The reaction O-SiMe2(NMe2)* + OH → O-SiMe(NMe2)(OH)* + Me (ligand's substitution by a radical; following O-H* + SiMe2(NMe2)2 → O-SiMe2(NMe2)* + HNMe2; the grafted Si is bonded to one O of the surface) on SiO₂(101) surface (α-cristobalite) bearing 4.9 OH/nm² as single silanols (in-plane supercell area 1.63 nm²) was studied in HSE06-D3(BJ)//r²SCAN+rVV10 (remark: not checked against measurements), where its reaction energy after desorption of the gaseous product, relative to the separated reactants equals -1.81 eV. breakdown of CHC(O)CCHCHC already adsorbed on rhodium (211) into CCHCHCCO* and CH* was studied in rev-vdW-DF2 (remark: not checked against measurements), where its reaction energy for separately adsorbed reactants and products equals -0.19 eV. The reaction Cl* + BuSH → SBu* + HCl (BuSH = butanethiol) on chlorinated (1̄11) surface of monoclinic HfO₂ with terminal and bridging Cl coverages of 2.3 and 6.9 nm⁻², respectively (in-plane cell area 1.31 nm²) was studied in r²SCAN+rVV10 (remark: not checked against measurements; includes the strain of a crowded layer), where its reaction energy before product desorption, relative to the separated reactants equals 0.14 eV, its overall energy change of reaction from isolated reactants to isolated products equals 0.51 eV and its desorption energy E_des of the gas-phase product equals 0.37 eV. Within r²SCAN+rVV10//rev-vdW-DF2, the H-transfer step from adsorbed BH₂OH to the Mo(110) surface, BH₂OH* → BHOH* + H* (remark: not checked against measurements) is found to have a reaction energy for separately adsorbed reactants and products of -0.09 eV. Within r²SCAN+rVV10//rev-vdW-DF2, the dissociation of adsorbed Al(CH₃) into adsorbed Al and CH₃ on the Ru(101̄1) surface (remark: this method puts whole depositions too far uphill) is found to have a reaction energy for separately adsorbed reactants and products of -0.27 eV. Al–I bond cleavage in Al(acac)I* giving Al(acac)* + I* on RhAl(110) with Al/Rh termination (acac: acetylacetonate) was studied in optB88-vdW//rev-vdW-DF2 (remark: this method puts whole depositions too far uphill; a pose with a barely broken bond is lower), where its reaction energy for separately adsorbed reactants and products equals -0.25 eV. Within rev-vdW-DF2 on r²SCAN+rVV10 geometries, the reaction Si-C + H2 → Si-H + H-C of one molecule with one Si-C bond in Si₃₂C₁₆O₄₈H₃₂ model of organosilicate glass (SiCOH) in which one bridge in four is CH₂ (scission of one 1.87 Å bond chosen for its low-energy product, with 2 O and 2 C around the attacked silicon and 2 H and 2 Si around the leaving carbon, whose other bonds lie 107°, 111° and 116° from it) (remark: the same calculation in r2SCAN+rVV10 missed its lab check on reaction energies; the glass is a bond-switching model) is found to have a ΔE_rxn (vs. free molecule + empty glass, negative = favourable) of -0.11 eV. Within r²SCAN+rVV10//rev-vdW-DF2, the surface reaction IrCl_ad → Ir_ad + Cl_ad on Si/Ir(111) (Si precoverage 16.5 atoms nm⁻²) (slab cell with a surface area of 1.03 nm²) (remark: this method puts whole depositions too far uphill; the surface itself rearranges; the layer rearranges into a lower form than its reference; an adsorbed state may be short-lived; the layer has a lower arrangement that the search missed; the layer is metastable) is found to have a reaction energy for separately adsorbed reactants and products of -0.43 eV. The reaction SnCl4(g) + H* → SnCl3* + HCl(g) (exchange with a surface group; the two bonds swap partners) at a surface Si atom on H-covered Si(001)-2×1 (2.36 nm² cell) was studied in HSE06-D3(BJ)//r²SCAN+rVV10 (remark: not checked against measurements; other bonds change too), where its reaction energy after desorption of the gaseous product, relative to the separated reactants equals -0.63 eV, its reaction energy from separated reactants to adsorbed products, before desorption equals -0.90 eV and its desorption energy E_des (gaseous product) equals 0.27 eV. Within r²SCAN+rVV10//rev-vdW-DF2, bond cleavage in CH₃NCH* yielding CH₃N* and CH* on a hexagonal MoSi₂(101̄1) surface terminated by Si atoms (remark: not checked against measurements) is found to have a reaction energy for separately adsorbed reactants and products of -0.42 eV. Within rev-vdW-DF2//r²SCAN+rVV10, the etch step XeF2(g) → F (on 2 Cu) + XeF (on 2 Cu) (XeF2 breaking its Xe-F bond) on (100)-oriented copper with a clean surface (1.01 nm² slab cell) (remark: not checked against measurements) is found to have a reaction energy with the separated reactants as the zero of energy of -2.07 eV. the reaction SiBrCl2* → SiBrCl* + Cl* on Si-terminated NbSi2(10-12) was studied in optB88-vdW//rev-vdW-DF2 (remark: not checked against measurements), where its reaction energy for separately adsorbed reactants and products equals -0.25 eV. Within RPBE//rev-vdW-DF2, the reaction AlH2(EtCp)* → AlH2* + (EtCp)* on Al/Ni-terminated NiAl(110) (remark: this method puts whole depositions too far uphill) is found to have a reaction energy for separately adsorbed reactants and products of 0.92 eV. Within HSE06-D3(BJ)//r²SCAN+rVV10, the etch step F2(g) → F (on the site's neighbour H) + F (on the site's own Si), with the surface's Si-H parted, which frees HF (the first reaction of F2 near the Si-C back bond of (*C)3SiH) on (0001)-oriented 4H-SiC in which every outermost silicon atom carries one hydrogen atom (A_cell = 0.98 nm²) (remark: not checked against measurements; on the hexagonally stacked one of this polytype's two terraces) is found to have a product energy minus the sum of the isolated reactant energies of -7.24 eV. the reaction TiCpCl* → TiCl* + (Cp)* on Si-terminated C54-TiSi2(111) precovered with 8.8 Si per nm² (1.36 nm² cell) was studied in r²SCAN+rVV10//rev-vdW-DF2 (remark: this method puts whole depositions too far uphill), where its reaction energy for separately adsorbed reactants and products equals 0.71 eV.